First-principles data

r2SCAN meta-GGA run on Ac3Os [C2/m] finished: intrinsic coherence length ξ0 from r²SCAN = 491 nm, defect-free London length λL with the r2SCAN functional = 96 nm, λ⟨ω²⟩ = 28 meV², ω_log (r2SCAN) = 5.6 meV
r2SCAN meta-GGA run on Er4Pt3Ga [Pmm2] finished: intrinsic coherence length ξ0 from r²SCAN = 1604 nm, defect-free London length λL with the r2SCAN functional = 65 nm, twice the first moment of the Eliashberg function α²F(ω) in r2SCAN = 54 meV², ω_log (r2SCAN) = 9.1 meV, clean-limit depairing current density = 1 MA/cm²
r2SCAN meta-GGA run on V4SiC2 [Cmcm] finished: intrinsic coherence length ξ0 from r²SCAN = 687 nm, defect-free London length λL with the r2SCAN functional = 89 nm, twice the first moment of the Eliashberg function α²F(ω) in r2SCAN = 582 meV², ω_log (r2SCAN) = 30.1 meV